{"compound": "Y2ZnS4", "space_group": "Fd-3m", "method": "HSE06", "calculated band gap [eV]": 1.62}
{"compound": "Zn3AlPS3", "space_group": "Amm2", "method": "DD-RSH-CAM with spin-orbit coupling", "calculated band gap [eV]": 3.55}
{"compound": "Ta2SiTe4", "space_group": "P-1", "method": "HSE06", "calculated band gap [eV]": 0.28}
{"compound": "ScAl2N3", "space_group": "Cmc21", "method": "HSE06", "calculated band gap [eV]": 4.19}
{"compound": "Be6PN3", "space_group": "Ia-3", "method": "DD-RSH-CAM", "calculated band gap [eV]": 2.35}
{"compound": "LiInP", "space_group": "P-3m1", "method": "HSE06", "calculated band gap [eV]": 0.99}
{"compound": "InSiAsO6", "space_group": "P-31c", "method": "HSE06", "calculated band gap [eV]": 4.76}
{"compound": "Si3P4", "space_group": "C2/m", "method": "HSE06", "calculated band gap [eV]": 0.81}
{"compound": "AgMgBeAlTe4", "space_group": "I-4", "method": "HSE06", "calculated band gap [eV]": 2.86}
{"compound": "Ge17Se3", "space_group": "Pmma", "method": "HSE06", "calculated band gap [eV]": 0.26}
{"compound": "BaTiO(BO3)F", "space_group": "P6_3", "method": "r2SCAN", "calculated band gap [eV]": 4.62}
{"compound": "LiCaMgAlS4", "space_group": "Pc", "method": "r2SCAN", "calculated band gap [eV]": 4.31}
{"compound": "KSrP", "space_group": "P4/nmm", "method": "DD-RSH-CAM with spin-orbit coupling", "calculated band gap [eV]": 2.27}
{"compound": "SiCH3", "space_group": "P-3", "method": "HSE06", "calculated band gap [eV]": 2.26}
{"compound": "ZnSiAs2", "space_group": "Pna2_1", "lab value": "ZnSiAs2 (chalcopyrite, I-42d): band gap = 1.7 eV (300 K, direct)", "method": "HSE06", "calculated band gap [eV]": 1.68}
{"compound": "Zn2SiO4-III", "lab value": "Zn2SiO4 (willemite, R-3): band gap = 5.4 eV", "method": "HSE06", "calculated band gap [eV]": 4.71}